{"compound": "La2In2Si", "space_group": "Cmcm, orthorhombic", "method": "DFT-r2SCAN", "Si-site V_zz [×10²¹ V/m²]": -1.92, "electric field gradient asymmetry η at the silicon nucleus": 0.04}
{"compound": "Ni3Rh3Ga", "space_group": "R-3, rhombohedral", "method": "DFT-r2SCAN", "density of states at the Fermi level [per eV per atom]": 0.96}
{"compound": "Cr2NiPt9", "space_group": "P4/mmm, tetragonal", "method": "DFT-r2SCAN", "net magnetic moment μ [μB per atom]": 0.00}
{"compound": "Cs3AsS4 (cesium tetrathioarsenate)", "space_group": "I-43m, cubic", "method": "r2SCAN+rVV10", "energy offset between the first and second valence bands [eV]": 0.00}
{"compound": "ZrCu2P2", "space_group": "Cmcm, orthorhombic", "method": "DFT-r2SCAN", "shear modulus [GPa]": 74.3, "Young's modulus [GPa]": 191, "Poisson's ratio (μ)": 0.29, "mass per unit volume [g/cm3]": 6.52, "bulk modulus −V(∂P/∂V) [GPa]": 149, "Ranganathan–Ostoja-Starzewski anisotropy index": 0.11}
{"compound": "Dy(HCO2)3 (dysprosium formate)", "space_group": "R3m, rhombohedral", "method": "DFT-r2SCAN", "number of electrons in occupied 2p states per O atom": 4.7, "occupied O 2p band center relative to the valence band maximum [eV]": -3.24}
{"compound": "Ba2LaInSe5", "space_group": "Cmc21, orthorhombic", "method": "r2SCAN+rVV10", "number of electrons in occupied 5p states per Ba atom": 6.0, "occupied Ba 5p band center relative to the valence band maximum [eV]": -12.10, "number of electrons in occupied 5d states per La atom": 1.8, "number of electrons in occupied 4f states per La atom": 0.2, "occupied La 4f band center relative to the valence band maximum [eV]": -0.81, "number of electrons in occupied 5s states per In atom": 1.0}
{"compound": "ScMgPd2", "space_group": "P4/mmm", "method": "DFT-r2SCAN", "ε_2^inter(0.5 eV)": 56, "ε_2^inter(0.75 eV)": 21, "ε_2^inter(1 eV)": 13, "ε_2^inter(1.25 eV)": 11, "ε_2^inter(1.5 eV)": 10, "ε_2^inter(2 eV)": 10}
{"compound": "Ba5Cu2In", "space_group": "I4/mcm, tetragonal", "method": "DFT-r2SCAN", "density of states at the Fermi level [per eV per atom]": 0.87}
{"compound": "InCr3Se3", "space_group": "P63/m", "method": "DFT-r2SCAN", "mean atomic volume [Å³ per atom]": 22.2}
{"compound": "Ag2ZnSiS4", "space_group": "Pc", "method": "DFT-r2SCAN", "electron m* at 8° relative to the a axis [m₀]": 0.21, "electron effective mass along a direction 8° from the reciprocal axis c* [m₀]": 0.24, "electron effective mass along b [m₀]": 0.26}
{"compound": "BaRhCuSb2", "space_group": "P4/nmm, tetragonal", "method": "DFT-r2SCAN", "ΔE_f [eV/atom]": -0.62}